Q: What does DFT-HSE06 give for tetragonal RuIr$_{5}$Ta$_{2}$Si$_{4}$ [I4/mmm]?
A: The computed band gap is 0.00 eV.

Task: estimate the r2SCAN0 result for triclinic C$_{8}$H$_{12}$O$_{4}$ [P-1].
Answer: computed band gap 6.00 eV

Task: estimate the DFT-HSE06 result for orthorhombic Ga$_{2}$STe$_{2}$ [Imm2].
Answer: computed band gap 2.42 eV

Q: What does DFT-HSE06 give for tetragonal Cd$_{4}$SSe$_{2}$Te [P4/mmm] (at 4.5 GPa)?
A: The computed band gap is 0.00 eV.

Task: estimate the DFT-PBEsol result for trigonal Al$_{5}$Ni$_{4}$Rh [P3m1] (at 2 GPa).
Answer: computed band gap 0.00 eV

Q: What does DFT-PBEsol give for orthorhombic Al$_{5}$ZnHf$_{6}$ [Cmmm]?
A: The computed band gap is 0.00 eV.

Q: What does PBEsol+SOC give for UCuC2 [P4/nmm]?
A: The computed band gap is 0.00 eV.

Q: What does DFT-PBEsol give for orthorhombic AlAg [Cmcm]?
A: The computed band gap is 0.00 eV.

Q: What does r2SCAN+D3(BJ)-ATM give for tetragonal Cu$_{2}$AgScF$_{8}$ [I-4] (+3.6% biaxial strain in the (001) plane, other dimensions held)?
A: The computed band gap is 0.63 eV.

Q: What does DFT-PBEsol give for rhombohedral Cu$_{4}$AgIr$_{2}$Ru [R-3m] (on the lattice of RuNi2AgCu4)?
A: The computed band gap is 0.00 eV.

Q: What does HISS give for hexagonal Cu$_{2}$BaGe [P6$_{3}$/mmc]?
A: The computed band gap is 0.00 eV.

Experiment gives BaO (Fm-3m) at ambient pressure a band gap of 4.2 eV (single crystal).
Q: What does DFT (LDA) give for NiAs-type BaO [P63/mmc] (at 8 GPa)?
A: The computed band gap is 2.23 eV.

Q: What does TM give for B11 TiAu [P4/nmm] (-1.5% biaxial strain in the (110) plane)?
A: The computed band gap is 0.00 eV.

Q: What does DFT-r2SCAN give for Ca2PH [P4/nmm]?
A: The computed band gap is 1.31 eV.

Task: estimate the PBEsol+SOC result for tetragonal Pd$_{6}$MnNb [P4/mmm] (at 10 GPa).
Answer: computed band gap 0.00 eV

Task: estimate the DFT-PBEsol result for PtIrNi [P3m1] (on the lattice of PtCoNi).
Answer: computed band gap 0.00 eV

Task: estimate the PBEsol+SOC result for CuMo8 [I4/mmm] (+1.5% uniaxial strain along [110]).
Answer: computed band gap 0.00 eV

Task: estimate the DFT (LDA) result for orthorhombic PtCo$_{2}$ [Cmcm] (-2.4% uniaxial strain along [100]).
Answer: computed band gap 0.00 eV

Task: estimate the rSCAN result for cubic PbAlNi [F-43m].
Answer: computed band gap 0.00 eV

Task: estimate the B1WC result for orthorhombic Hg$_{2}$Zn$_{2}$SSe$_{2}$Te [Amm2] (on the lattice of Zn2Cd2SSe2Te) (remark: doubtful: the gap is so narrow that the bands may be crossed or inverted).
Answer: computed band gap 0.05 eV

Task: estimate the DFT-HSE06 result for orthorhombic Sr$_{3}$BaO$_{8}$ [Fmmm] (-3% uniaxial strain along [001]).
Answer: computed band gap 4.20 eV

Task: estimate the evGW0@r2SCAN result for trigonal CdCa$_{2}$O$_{3}$ [P-3m1] (on the lattice of Ca2MgO3).
Answer: computed band gap 4.94 eV

Q: What does DFT (LDA) give for cubic tribarium tungstate (Ba$_{3}$WO$_{6}$) [Fm-3m] (at 10 GPa)?
A: The computed band gap is 2.52 eV.

Q: What does DFT-HSE06 give for orthorhombic Al$_{3}$Mn$_{3}$SiGe$_{2}$ [Fmm2]?
A: The computed band gap is 1.92 eV.

Task: estimate the DFT-HSE06 result for ordered In0.8Al0.1Ga0.1P0.6Sb0.4 [C2] (+3% shear, axes [100] and [010]).
Answer: computed band gap 0.58 eV

Q: What does DFT-HSE06 give for trigonal AlGaB$_{2}$P$_{4}$ [P3m1]?
A: The computed band gap is 1.04 eV.

Task: estimate the r2SCAN+D3(BJ) result for monoclinic C$_{2}$H$_{9}$N$_{4}$O$_{4}$P [Cc] (at 3 GPa).
Answer: computed band gap 5.31 eV

Task: estimate the DFT-r2SCAN result for spinel cadmium indate [Fd-3m] (at 4 GPa).
Answer: computed band gap 1.64 eV

Task: estimate the rSCAN result for cubic AlCoMnTa [F-43m].
Answer: computed band gap 0.43 eV

Q: What does DFT-PBEsol give for rhombohedral LiK$_{5}$SbAs [R3m]?
A: The computed band gap is 0.54 eV.

Task: estimate the revM06 result for monoclinic TaLa$_{2}$NaO$_{6}$ [P2$_{1}$/c] (+2.4% biaxial strain in the (100) plane).
Answer: computed band gap 7.61 eV

Task: estimate the DFT-HSE06 result for tetragonal Al$_{5}$RhZr [P4/mmm] (-1.6% biaxial strain in the (100) plane).
Answer: computed band gap 0.00 eV